First-principles data

With DFT-PBE, we obtain for a two-dimensional crystal of monoclinic Hf₂ZrS₆ (No. 12) (1-layer slab) a hole effective mass (harmonic mean over directions) of 0.251 mₑ.